{"formula": "molybdenum (Mo)", "sg": "No. 229", "case": "substitutional Sc on the Mo site at the 1/2⟨111⟩ 71° mixed dislocation, Burgers vector 1/2⟨111⟩, line along ⟨111⟩, glide plane (110), one defect per 8.1 Å of line", "xc": "GGA-PBEsol", "bulk value of the shortest Sc bond length [Å]": 2.76, "Löwdin partial charge of Sc in bulk material [e]": 0.14}